| Crystal | Case | Method | Remark | Quadrupole coupling C_Q of ⁷¹Ga [MHz] | Field-gradient asymmetry η |
|---|---|---|---|---|---|
| amorphous InGaZnO4 of low density (4.75 g/cm³) | Ga atom (bonded to 4 O at 1.83 to 1.87 Å), defect-free, quenched sample 8 | r2SCAN | such values missed their lab check; a learned potential made the glass | 23.7 | 0.53 |